First-principles data

O vacancy with added H near the interface of SiO2 on the polar faces of 4H-SiC, 0.9 Å into the amorphous SiO2 from interface 1, the Si face, (0001), of 4H-SiC against SiO2; DFT-HSE06 (remark: one site in one model; the passivant doesn't stay bonded at the defect; this method missed its lab check); isotropic C-13 hyperfine parameter of the atom with the largest spin population, charge 0 93.1 MHz